1. monoclinic ordered Ta₁.₂₅Nb₀.₇₅N₃ (Pm, No. 6): r2SCAN+SOC (remark: doubtful: it includes the strain energy of another functional's geometry) ΔH_mix relative to Ta₂N₃ (Pnma) and Nb₂N₃ (Pnma) -7.696 meV atom⁻¹